Computed values

We ran PBEsol on HfSi3C4 (space group Amm2, no. 38) (lattice parameters set to TiSi3C4 values) and found that its computed minimum direct energy gap is 1.591 eV. We ran r2SCAN on Rb2AgNbO4 (space group I-42m) and found that its hole effective mass (harmonic mean over directions) is 2.057 m_e, its single-crystal elastic constant C11 is 44.73 GPa, its single-crystal elastic constant C12 is 41.02 GPa, its single-crystal elastic constant C13 is 35.98 GPa and its single-crystal elastic constant C33 is 94.69 GPa. We ran evGW0@r2SCAN on Ca4Sr2TeSe5 (space group C2, no. 5) (strained +1.12% in shear between [100] and [010]) and found that its computed minimum direct energy gap is 4.331 eV. When RbAuSe (space group Cmcm) is calculated with r2SCANh, the computed minimum direct energy gap is 2.998 eV.